DFT results

HSE06 hybrid DFT predicts that GdYBi<sub>16</sub>As<sub>6</sub>Te<sub>18</sub> [P1] has a calculated energy band gap of 0.60 eV.

HSE06 hybrid DFT gives Ti4V2O13 [C2/m] a calculated energy band gap of 3.26 eV.

r2SCAN meta-GGA predicts that Mg<sub>10</sub>Ga<sub>2</sub>O<sub>13</sub> [P-1] (no spin) has a volumetric mass density of 4.11 g/cm3 and an atomisation energy per atom of 5.16 eV/atom.

r2SCAN meta-GGA gives CsNd<sub>2</sub>CuSe<sub>4</sub> [Cmcm] (gap: HSE06, wavelength: 589, thickness: 500) (remark: 4f levels left out) a calculated Kane parameter E<sub>p</sub> for the transition across the lowest direct bandgap of 0.00 eV.